Simulation summary

* KNdCdTe3 (Cmcm): HSE06+D3 (remark: 4f moments left out) magnetic moment per atom 0.00 Bohr magnetons per atom